Crystal, Space group, Method, Remark, Conduction-band effective mass [mₑ]
tetragonal ordered Ba0.25Sr0.75SnO3, P4/mmm, PBEsol, -, 0.19
ZrSi2C3, Imm2, r²SCAN, -, 0.34
rhombohedral CaLa2O6Zr, R3, r²SCAN, doubtful, 1.45
trigonal ordered ZnSe0.375Te0.625, P3m1, HSE06, -, 0.15
orthorhombic ordered Mg0.25Cd0.75S0.5Te0.5, Fmm2, r²SCAN, -, 0.16
SrLaAgS3, C2/m, r²SCAN, -, 0.49
monoclinic Ba2In2O5, P21/c, PBEsol, -, 0.41
trigonal MgS2SeZn2, P3m1, WC, -, 0.15
rhombohedral La2O6PdZn, R-3, PBEsol, -, 1.81
rhombohedral GeNiO6Y2, R-3, r²SCAN, -, 2.00
monoclinic InLi3Na2O4, C2, r²SCAN, -, 0.46
monoclinic Ba2O5Sc2, C2/m, PBEsol, -, 0.94